Computed values

hydroxylated m-HfO2(-111) with 2.3 terminal OH, 2.3 bridging OH and 2.3 H2O per nm², surface Hf atom (bonded to 6 O, and to Cl of the adsorbate; 2.4 Å below the adsorbate-free surface's top heavy atom) beside reacted HCl (split into Cl (on Hf) and H (on O)), coverage 0.76 per nm² / HSE06 ΔSCF on r2SCAN+rVV10 geometries (remark: its lab check passed, but had no case like this; its calibration, in a metal, may not carry over; other products may be lower; less sure for a transition metal in a compound) / E_B(Hf 4f7/2) (adsorbate-free surface E_vac = 0, calibrated to one experimental line) 21.07 eV